Calculated properties

Q: What does r²SCAN+rVV10 give for a surface Mo atom (bonded to 10 Mo, and to C of the adsorbate; level with the adsorbate-free surface's top heavy atom; one of 4 alike) beside the adsorbed product of the step AlMe2* → AlMe* + Me* (earlier: AlMe3 monomer dissociates at its bond to Me) on Mo(110) (clean surface) (surface coverage 0.89 nm⁻²) (remark: the product may have lower forms)?
A: The smallest bonded Mo–Mo distance is 2.65 Å, the upper end of the Mo–Mo bond-length range is 3.17 Å and the length of the Mo-C bond to the adsorbed species is 2.36 Å.